First-principles data

In the lab, Cu2Sb (P4/nmm) shows a formation enthalpy of -12.6 kJ/mol (γ). With LDA, we obtain for Cu2Sb (P4/nmm) (remark: doubtful: it includes the strain energy of another functional's geometry) a formation energy of 0.1 eV per atom.

Calculations on a sheet of Pt3SSe5 (Cm) (1 layer) with PBE+D3(BJ) yield a formation energy of -0.2 eV per atom.

In experiments on ZnTe (F-43m), the formation enthalpy is -30 kcal/mol (298 K). With PBE+D3(BJ), we obtain for ZnTe (F-43m) (remark: doubtful: it includes the strain energy of another functional's geometry) a formation energy of -0.4 eV per atom.

Calculations on Sn2Si3CGe4 (Cm) with PBEsol yield a formation energy of 0.2 eV per atom.

Calculations on HfZr3O8 (P1) with revPBE (remark: doubtful: it includes the strain energy of another functional's geometry) yield a formation energy of -3.5 eV per atom.

With PBEsol, we obtain for RuIr (No. 166) a formation energy of 0.0 eV per atom.

With PBE, we obtain for Si2SeS3 (No. 5) a formation energy of -0.6 eV per atom.

Calculations on Lu2LaYB16 (No. 6) with MACE-MPA-0 (machine-learned potential) yield a formation energy of -0.6 eV per atom.

Calculations on HfZrSe2Te2 (No. 10) with r²SCAN (remark: doubtful: it includes the strain energy of another functional's geometry) yield a formation energy of -1.3 eV per atom.

With RPBE, we obtain for Ba4TiNbSn2O12 (I4/mmm) (remark: doubtful: it includes the strain energy of another functional's geometry) a formation energy of -2.4 eV per atom.

Calculations on perovskite BaZrS3 (Pnma) with AM05 (remark: doubtful: it includes the strain energy of another functional's geometry) yield a formation energy of -1.9 eV per atom.

In the lab, ZrTiO4 (Pbcn) shows a formation enthalpy of -2024.1 kJ/mol, or -3.4964 eV/atom (298 K). With PBEsol, we obtain for ZrTiO4 (No. 12) a formation energy of -3.3 eV per atom.

Calculations on CuAl2-type Ta2Ni with PBE yield a formation energy of -0.2 eV per atom.

With r²SCAN, we obtain for Cd3F2Br2Cl2 (No. 69) a formation energy of -1.5 eV per atom.

With optB88-vdW, we obtain for Pt2Bi3Sb (R-3) (remark: doubtful: it includes the strain energy of another functional's geometry) a formation energy of -0.3 eV per atom.

Calculations on Pb4HfZr3O12 (No. 107) with PBE (remark: doubtful: it includes the strain energy of another functional's geometry) yield a formation energy of -2.5 eV per atom.

With LDA, we obtain for Ti3SnSe8 (No. 164) (remark: doubtful: it includes the strain energy of another functional's geometry) a formation energy of -0.9 eV per atom.

With PBEsol, we obtain for K4AgAuSb2 (No. 12) a formation energy of -0.4 eV per atom.

Calculations on ZrGeO4 (Cmmm) with PBEsol yield a formation energy of -2.6 eV per atom.

Calculations on Nb2W2SSe7 (No. 6) with PBE+D3(BJ) yield a formation energy of -0.7 eV per atom.

With LDA, we obtain for SrPd2As2 (I4/mmm) (remark: doubtful: it includes the strain energy of another functional's geometry) a formation energy of -0.8 eV per atom.

Calculations on Rh3Te4 (C2/m) with PET-MAD-S 1.6 (machine-learned potential) yield a formation energy of -0.4 eV per atom.

Experimentally, TaN (hexagonal) has a formation enthalpy of -251 kJ/mol, or -1.3 eV/atom (298 K). Calculations on epsilon-TaN (No. 189) with optB88-vdW (remark: doubtful: it includes the strain energy of another functional's geometry) yield a formation energy of -1.6 eV per atom.

Calculations on a 2D sheet of TiPtSe2Te2 (No. 156) (1 layer) with r2SCAN+SOC (remark: doubtful: it includes the strain energy of another functional's geometry) yield a formation energy of -0.7 eV per atom.